Calculated properties

Task: estimate the r²SCAN+rVV10 result for Pmmn Cu3Sn(100) on Fm-3m NiSi2(110).
Answer: work of separation per unit area 2.00 J/m², shortest interatomic distance across the interface 2.34 angstrom and Φ(Cu3Sn) − Φ(NiSi2) 0.02 eV

Task: estimate the DFT-r2SCAN result for a Zr2Si contact to Si(111), with interfacial Sn.
Answer: interface energy 0.77 J/m²

Task: estimate the r²SCAN+rVV10 with HSE06 band edges result for Pd(111) on SrO-terminated SrTiO3(001).
Answer: n-type barrier height 1.74 eV

Q: What does r²SCAN with HSE06 band edges give for a Ta3Sn contact to InGaP2(001) (remark: this method failed its lab check)?
A: The n-type barrier height is 0.82 eV and the p-type barrier height is 0.91 eV.

Task: estimate the DFT-r2SCAN result for crystalline Ni3Ru on amorphous Al2O3 with 4.5 O/nm² between them (remark: a learned potential made the glass; this method failed its lab check).
Answer: effective workfunction Φ_eff 5.624 eV

Q: What does a dielectric-dependent hybrid with spin–orbit coupling give for the β-Ga1.75In0.25O3–β-Al0.25In0.5Ga1.25O3 heterointerface, pseudomorphic on β-Al0.25In0.5Ga1.25O3(−201) (remark: this method failed a lab check: barrier for holes)?
A: The valence band lineup (β-Ga1.75In0.25O3 measured from β-Al0.25In0.5Ga1.25O3) is -0.188 eV.

Q: What does HSE06 with spin–orbit coupling give for GaAs0.75Sb0.25/AlAs0.8125Sb0.1875 on GaAs0.75Sb0.25(001)?
A: The conduction band lineup (AlAs0.8125Sb0.1875 measured from GaAs0.75Sb0.25) is 0.222 eV, the valence band lineup (GaAs0.75Sb0.25 measured from AlAs0.8125Sb0.1875) is 0.556 eV, the calculated Eg(GaAs0.75Sb0.25) is 0.863 eV and the calculated Eg(AlAs0.8125Sb0.1875) is 1.640 eV.

Q: What does r²SCAN with HSE06 band edges give for a Rh contact to Cd2SeTe(001) (remark: this method failed a lab check: a barrier's change between two contacts on one III–V crystal; this method failed a lab check: a barrier's change between two nitrides or other such compounds on Si or Ge)?
A: The n-type barrier height is 0.22 eV and the p-type barrier height is 0.87 eV.

Task: estimate the r²SCAN+rVV10 with HSE06 band edges result for H-phase Ti2AlN(0001)/hexagonal MoS2(0001) (remark: this method failed a lab check: a barrier's change between two metals on one substrate).
Answer: n-type barrier height 0.77 eV and p-type barrier height 0.68 eV

Q: What does r²SCAN+rVV10 give for hexagonal Mo2GaC(0001) on top of tetragonal CaMoO4(101) (remark: this method failed a lab check: work of separation)?
A: The work of separation per unit area is 1.34 J/m².

Q: What does r²SCAN+rVV10 give for I4/mmm Hf3Te2(001) on I-42d CuGaS2(101) (remark: this method failed a lab check: work of separation)?
A: The work of separation per unit area is 0.28 J/m².

Q: What does r²SCAN with HSE06 band edges give for an Ir2Si contact to Si(001), with interfacial Sb (remark: this method failed its lab check)?
A: The n-type barrier height is 0.58 eV and the p-type barrier height is 0.54 eV.

Task: estimate the r²SCAN+rVV10 result for cubic BaF2(111) on top of face-centered cubic Pd(111) (remark: an idealized interface; this method failed its lab check).
Answer: frozen-ion inverse interfacial capacitance -0.5 m²/F and interface contribution to EOT (frozen ions) -0.2 angstrom

Task: estimate the DFT-HSE06 result for the tetragonal AgAlSe2(110)/tetragonal AgGaSe2(110) heterojunction, coincidence cell 3 (remark: this method missed its lab check).
Answer: valence band lineup (AgAlSe2 measured from AgGaSe2) -0.30 eV and conduction band lineup (AgAlSe2 measured from AgGaSe2) 0.62 eV

Q: What does r²SCAN with HSE06 band edges give for largely disordered Hf3Pt on amorphous ZrO2 with 2 O/nm² between them (remark: a learned potential made the glass; doubtful)?
A: The p-type barrier height is 4.303 eV.

Task: estimate the DFT-r2SCAN result for W on an amorphous Al2O3 substrate (remark: a learned potential made the glass; this method failed a lab check: effective work function on HfO₂).
Answer: effective workfunction Φ_eff 4.024 eV

Q: What does DFT-r2SCAN give for a Nb contact to GaSb(001)?
A: The interface energy is 0.53 J/m².

Q: What does DFT-r2SCAN give for Al3Ta on amorphous ZrO2 (remark: a learned potential made the glass)?
A: The Φm of the separated electrode is 4.190 eV and the unrelaxed work of adhesion is 2.057 J/m².

Task: estimate the r²SCAN+rVV10 result for rhombohedral NaYS2(0001) on top of rhombohedral GeTe(11-20).
Answer: work of separation per unit area 0.28 J/m², shortest interatomic distance across the interface 2.99 angstrom and interfacial dipole shift -1.12 eV

Q: What does DFT-r2SCAN give for a Mo contact to diamond(110)?
A: The interface energy is 3.72 J/m².

Q: What does r²SCAN+rVV10 with HSE06 band edges give for I-42d CuGaSe2(110) on F-43m BeTe(110) (remark: this method missed its lab check)?
A: The conduction band lineup (CuGaSe2 measured from BeTe) is -1.14 eV.

Task: estimate the r²SCAN with HSE06 band edges result for crystalline NbTaC2 on amorphous HfO2 with 4.5 O/nm² between them (remark: a learned potential made the glass; doubtful).
Answer: p-type barrier height 3.934 eV

Q: What does r²SCAN with HSE06 band edges give for FeB4 on 3C-SiC(001) (remark: this method failed its lab check)?
A: The n-type barrier height is 0.76 eV and the p-type barrier height is 1.46 eV.

Task: estimate the r²SCAN+rVV10 with HSE06 band edges result for the rhombohedral KLaO2(10-14)/cubic SrS(100) heterojunction.
Answer: valence band lineup (KLaO2 measured from SrS) -0.59 eV and conduction band lineup (KLaO2 measured from SrS) 1.12 eV

Q: What does DFT-r2SCAN give for a VGe2 contact to ZnO(000-1)?
A: The interface energy is 1.45 J/m².

Q: What does r²SCAN+rVV10 with HSE06 band edges give for WSe2 on Cu2WS4?
A: The conduction band lineup (WSe2 measured from Cu2WS4) is 0.315 eV.

Q: What does r²SCAN+rVV10 with HSE06 band edges give for rhombohedral Bi(0001)/GaSe(0001) (P6_3/mmc) (remark: this method failed a lab check: a barrier's change between two metals on one substrate)?
A: The n-type barrier height is 0.20 eV and the p-type barrier height is 1.60 eV.

Task: estimate the DFT-r2SCAN result for the amorphous Ta0.8Zr0.2O2.4/4H-SiC insulator-semiconductor interface (remark: a learned potential made the glass).
Answer: ρ (insulator) 6.543 g/cm^3 and ion-clamped dielectric constant of the insulator 3.998

Q: What does r²SCAN+rVV10 with HSE06 band edges give for the orthorhombic perovskite BaTiO3(010)/cubic CdTe(110) heterojunction?
A: The valence band lineup (BaTiO3 measured from CdTe) is -2.09 eV and the conduction band lineup (BaTiO3 measured from CdTe) is 0.13 eV.

Q: What does r²SCAN with HSE06 band edges give for crystalline Ru on an amorphous ZrO2 substrate, with 7 O/nm² at the interface (remark: a learned potential made the glass; doubtful)?
A: The p-type barrier height is 2.519 eV.

Q: What does r²SCAN+rVV10 give for Cr(110) on Si2N2O(110) (sinoite structure)?
A: The interfacial spacing d is 1.82 angstrom.

Q: What does r²SCAN+rVV10 with HSE06 band edges give for the wurtz-stannite AgCd2GaS4(100)/NaCl-type LiI(100) heterojunction?
A: The valence band lineup (AgCd2GaS4 measured from LiI) is 0.49 eV and the conduction band lineup (AgCd2GaS4 measured from LiI) is -2.25 eV.